Computed values

formula, case, theory, remark, isotropic ¹¹B hyperfine coupling a [MHz], axial ¹¹B hyperfine coupling b (A∥ = a + 2b) [MHz]
h-BN, "H–vacancy defect pair (H_i–V_N), at the measured lattice, charge -1, spin 1/2, about Cs symmetry, nucleus: B with 1 H at 1.17 Å and 2 N at 1.43 Å, 2.64 Å from the atom with the most spin", r2SCAN on HSE06 geometries, in a test radical the isotropic part was over 25% off the all-electron value, 28.0, 2.69